PBEsol predicts that the band of the umbrella of CH3 bonded to Ga (one mode per cell) at the reacting site before the step AlMe2* → AlMe* + Me* (earlier: AlMe3 monomer dissociates at its bond to Me) on a-InGaZnO₄, bare surface (computational cell 1.2 nm² in area) (remark: not checked against measurements; one small patch, and a learned potential made the glass) has an out-of-plane IR intensity per cell of 1.5 km/mol.
ωB97M-V/SMD//B3LYP-D4 predicts that Si-Si bond oxidation by H₂SO₅ in water (silicon cluster model SiF₃-SiH₃) (stepwise oxidation by 1 molar preassociated etchant with 3 added explicit waters) (remark: this method missed its lab check) has a gas-phase electronic component of the free-energy barrier at 25 °C of 14.7 kJ mol⁻¹, a continuum solvation contribution to ΔG‡ at 25 °C of 5.0 kJ mol⁻¹, a ZPE contribution to ΔG‡ at 25 °C of -0.2 kJ mol⁻¹, a thermal enthalpy contribution to ΔG‡ at 25 °C of 0.0 kJ mol⁻¹ and a −TΔS‡ at 25 °C of 53.6 kJ mol⁻¹.